Within r2SCAN+SOC, A-type La2O3 (-0.75% [1-100] uniaxial strain) is found to have an E_strain of 0.264 meV/atom and a uniaxial stress σ (positive in tension) of -0.681 GPa.

Na2SiGeH6 in Pm, #6 was studied in HSE06, where its computed energy gap equals 3.10 eV.